LDA predicts that K2SiP2 (Ibam, No. 72) (remark: doubtful: it includes the strain energy of another functional's geometry) has a ΔEf of -0.52 eV/atom. LDA predicts that ZnCdGeSe4 (I-4, No. 82) has a ΔEf of -0.44 eV/atom. r2SCAN predicts that Ba2SnS3 (C2/c, No. 15) has a ΔEf of -1.77 eV/atom. SCAN+rVV10 predicts that Pd2GeSi (Fm-3m) has a ΔEf of -0.25 eV/atom.